Calculated properties

Within PW91, trigonal Hg8S7Se (P3m1) (remark: doubtful: it includes the strain energy of another functional's geometry) is found to have a heat of formation of -0.13 eV/atom.

Within DFT (PBE), tetragonal CdSnO2 (P4mm) (remark: doubtful: it includes the strain energy of another functional's geometry) is found to have a heat of formation of -0.92 eV/atom.